First-principles data

Compound; Symmetry; Case; Theory; Remark; Engineering strain corresponding to the ideal tensile strength [%]
Mo3Si (molybdenum silicide); Pm-3n; Cr3Si-type structure, in tension along [100], other stresses relaxed; r²SCAN; "not checked against measurements; in r2SCAN an instability sets in before the peak"; 32.5